r2SCAN+rVV10 run on hydroxylated α-Al2O3(0001) at 15.3 bridging OH per 100 Å², after replacing 15.3 OH per 100 Å² by F, 1.37 nm² surface cell (remark: from a provisional projection) finished: ICOHP(F-Al), mean for added F bonded to 2 Al = -5.29 eV, average F–Al ICOBI of added F atoms coordinated to 2 Al = 0.37